{"compound": "orthorhombic Er6Ga2Al", "space_group": "Immm", "method": "r2SCAN+rVV10", "width of the energy window where the principal components of Re ε differ in sign [eV]": 0.00, "CIELAB chroma C*_ab": 5, "L* colour parameter": 77, "a* (redness/greenness)": 0.00, "b* value": 5, "minimum plasma energy over polarizations [eV]": 1.22}
{"compound": "YNi3", "space_group": "R-3m", "method": "r²SCAN", "width of the energy window where the principal components of Re ε differ in sign [eV]": 0.00, "CIELAB chroma C*_ab": 3, "L* colour parameter": 82.6, "a* (redness/greenness)": 0.00, "b* value": 3, "minimum plasma energy over polarizations [eV]": 2.57}
{"compound": "hexagonal Sc3Al", "space_group": "P6_3/mmc", "method": "r²SCAN", "width of the energy window where the principal components of Re ε differ in sign [eV]": 0.00, "CIELAB chroma C*_ab": 8, "L* colour parameter": 77, "a* (redness/greenness)": 3, "b* value": 7, "minimum plasma energy over polarizations [eV]": 2.71}
{"compound": "half-Heusler VCoSb", "method": "r²SCAN", "width of the energy window where the principal components of Re ε differ in sign [eV]": 0.00, "CIELAB chroma C*_ab": 4, "L* colour parameter": 75, "a* (redness/greenness)": 1, "b* value": -4, "minimum plasma energy over polarizations [eV]": 1.87}
{"compound": "Ni9SiSb2", "space_group": "P-3m1", "method": "r²SCAN", "width of the energy window where the principal components of Re ε differ in sign [eV]": 0.00, "CIELAB chroma C*_ab": 10, "L* colour parameter": 83, "a* (redness/greenness)": 0.00, "b* value": 10, "minimum plasma energy over polarizations [eV]": 2.93}
{"compound": "tetragonal Ti4NbIn3", "space_group": "I4/mmm", "method": "r²SCAN", "width of the energy window where the principal components of Re ε differ in sign [eV]": 0.00, "CIELAB chroma C*_ab": 6, "L* colour parameter": 80, "a* (redness/greenness)": -2, "b* value": 6, "minimum plasma energy over polarizations [eV]": 1.57}
{"compound": "Ta3W5", "space_group": "Im-3m", "method": "r²SCAN", "width of the energy window where the principal components of Re ε differ in sign [eV]": 0.00, "CIELAB chroma C*_ab": 4, "L* colour parameter": 77, "a* (redness/greenness)": 3, "b* value": 1, "minimum plasma energy over polarizations [eV]": 7.30}
{"compound": "CrB-type LaGa", "space_group": "Cmcm", "method": "r²SCAN", "width of the energy window where the principal components of Re ε differ in sign [eV]": 0.00, "CIELAB chroma C*_ab": 3, "L* colour parameter": 80, "a* (redness/greenness)": -3, "b* value": -1, "minimum plasma energy over polarizations [eV]": 2.20}
{"compound": "hexagonal Lu3PtAl3Ge2", "space_group": "P-62m", "method": "r2SCAN+rVV10", "width of the energy window where the principal components of Re ε differ in sign [eV]": 0.00, "CIELAB chroma C*_ab": 2, "L* colour parameter": 76, "a* (redness/greenness)": 0.00, "b* value": -2, "minimum plasma energy over polarizations [eV]": 3.00}
{"compound": "monoclinic Zr2Te3", "space_group": "C2/m", "method": "r²SCAN", "width of the energy window where the principal components of Re ε differ in sign [eV]": 0.00, "CIELAB chroma C*_ab": 7, "L* colour parameter": 62, "a* (redness/greenness)": 7, "b* value": 2, "minimum plasma energy over polarizations [eV]": 2.59}
{"compound": "orthorhombic Pt7Cu5", "space_group": "Pmm2", "method": "r²SCAN", "width of the energy window where the principal components of Re ε differ in sign [eV]": 0.00, "CIELAB chroma C*_ab": 5, "L* colour parameter": 86, "a* (redness/greenness)": 1, "b* value": 5, "minimum plasma energy over polarizations [eV]": 4.18}
{"compound": "monoclinic Pd6CuTe", "space_group": "C2/m", "method": "r²SCAN", "width of the energy window where the principal components of Re ε differ in sign [eV]": 0.00, "CIELAB chroma C*_ab": 6, "L* colour parameter": 83, "a* (redness/greenness)": 0.00, "b* value": 6, "minimum plasma energy over polarizations [eV]": 3.14}
{"compound": "hexagonal Ti5Al3C", "space_group": "P6_3/mcm", "method": "r²SCAN", "width of the energy window where the principal components of Re ε differ in sign [eV]": 0.00, "CIELAB chroma C*_ab": 7, "L* colour parameter": 78, "a* (redness/greenness)": -3, "b* value": 7, "minimum plasma energy over polarizations [eV]": 1.84}
{"compound": "tetragonal ThGeS", "space_group": "I4/mmm", "method": "r2SCAN+rVV10", "width of the energy window where the principal components of Re ε differ in sign [eV]": 0.82, "CIELAB chroma C*_ab": 1, "L* colour parameter": 68, "a* (redness/greenness)": 0.00, "b* value": 1, "minimum plasma energy over polarizations [eV]": 1.27}
{"compound": "Cu2MnTe3", "space_group": "P21/m", "method": "r²SCAN", "width of the energy window where the principal components of Re ε differ in sign [eV]": 0.00, "CIELAB chroma C*_ab": 4, "L* colour parameter": 61, "a* (redness/greenness)": 0.00, "b* value": -4, "minimum plasma energy over polarizations [eV]": 1.27}
{"compound": "cubic Li2Pd3B", "space_group": "P4_332", "method": "r²SCAN", "width of the energy window where the principal components of Re ε differ in sign [eV]": 0.00, "CIELAB chroma C*_ab": 1, "L* colour parameter": 79, "a* (redness/greenness)": -1, "b* value": -1, "minimum plasma energy over polarizations [eV]": 2.82}
{"compound": "TaAu3", "space_group": "P4/mmm", "method": "r²SCAN", "width of the energy window where the principal components of Re ε differ in sign [eV]": 0.00, "CIELAB chroma C*_ab": 14.5, "L* colour parameter": 80, "a* (redness/greenness)": 0.00, "b* value": 14, "minimum plasma energy over polarizations [eV]": 5.15}
{"compound": "orthorhombic Y5Ge6", "space_group": "Cmmm", "method": "r²SCAN", "width of the energy window where the principal components of Re ε differ in sign [eV]": 0.00, "CIELAB chroma C*_ab": 3, "L* colour parameter": 73, "a* (redness/greenness)": 2, "b* value": -2, "minimum plasma energy over polarizations [eV]": 1.93}
{"compound": "orthorhombic ScGe2", "space_group": "Cmcm", "method": "r²SCAN", "width of the energy window where the principal components of Re ε differ in sign [eV]": 0.00, "CIELAB chroma C*_ab": 4, "L* colour parameter": 78, "a* (redness/greenness)": 4, "b* value": 1, "minimum plasma energy over polarizations [eV]": 4.25}
{"compound": "Hf2Ni2P3", "space_group": "C2/m", "method": "r²SCAN", "width of the energy window where the principal components of Re ε differ in sign [eV]": 0.00, "CIELAB chroma C*_ab": 2, "L* colour parameter": 74, "a* (redness/greenness)": 1, "b* value": 2.2, "minimum plasma energy over polarizations [eV]": 2.56}
{"compound": "tetragonal Hf2ZrGe2", "space_group": "P4/mbm", "method": "r²SCAN", "width of the energy window where the principal components of Re ε differ in sign [eV]": 0.00, "CIELAB chroma C*_ab": 3, "L* colour parameter": 74, "a* (redness/greenness)": -1, "b* value": 3, "minimum plasma energy over polarizations [eV]": 3.34}
{"compound": "La2InSb4", "space_group": "P-4m2", "method": "r2SCAN+rVV10", "width of the energy window where the principal components of Re ε differ in sign [eV]": 0.00, "CIELAB chroma C*_ab": 5, "L* colour parameter": 72.7, "a* (redness/greenness)": -3, "b* value": -5, "minimum plasma energy over polarizations [eV]": 1.52}
{"compound": "Sc6Sn2O", "space_group": "Fm-3m", "method": "r²SCAN", "width of the energy window where the principal components of Re ε differ in sign [eV]": 0.00, "CIELAB chroma C*_ab": 3, "L* colour parameter": 69, "a* (redness/greenness)": 1, "b* value": -2, "minimum plasma energy over polarizations [eV]": 2.58}
{"compound": "HgSnSe", "space_group": "Cmme", "method": "r2SCAN+rVV10", "width of the energy window where the principal components of Re ε differ in sign [eV]": 0.00, "CIELAB chroma C*_ab": 3, "L* colour parameter": 80, "a* (redness/greenness)": -2, "b* value": -2, "minimum plasma energy over polarizations [eV]": 2.99}